- As6BiNi8Sb [Fmm2]: revPBE (remark: doubtful: it includes the strain energy of another functional's geometry) energy of formation -0.20 eV per atom
- Mg-Cd compound Mg5Cd [C2/m], (010) facet, 9.5 Å slab: PBE work function 3.50 eV